Computed values

We ran r²SCAN on Ca3SbBO3 (space group P63/mmc) and found that its high-frequency dielectric constant ε∞ is 4.99, its wavenumber of the lowest optical phonon at the Γ point is 75 cm-1 and its maximum zone-center phonon frequency with LO-TO splitting is 1313 cm-1.

We ran r²SCAN on gamma-TaON and found that its high-frequency dielectric constant ε∞ is 6.72, its wavenumber of the lowest optical phonon at the Γ point is 71 cm-1 and its maximum zone-center phonon frequency with LO-TO splitting is 1033 cm-1.

When warwickite MgGaO(BO₃) is calculated with HSE06, the high-frequency dielectric constant ε∞ is 3.06, the wavenumber of the lowest optical phonon at the Γ point is 90 cm-1 and the maximum zone-center phonon frequency with LO-TO splitting is 1516 cm-1.

When aeschynite-type CaTa₂O₆ is calculated with HSE06, the high-frequency dielectric constant ε∞ is 4.24, the wavenumber of the lowest optical phonon at the Γ point is 48 cm-1 and the maximum zone-center phonon frequency with LO-TO splitting is 922 cm-1.